TiSi₂ (Cmcm, orthorhombic), N at a vacancy trap on the Ti sublattice by r2SCAN+rVV10 on rescaled r2SCAN geometries (remark: not checked against measurements) → log10 of the vacancies per host atom needed to trap half of the N (100 °C) -15.2, log10 of the vacancies per host atom needed to trap half of the N (400 °C) -8.8, log10 of the vacancies per host atom needed to trap half of the N (800 °C) -5.8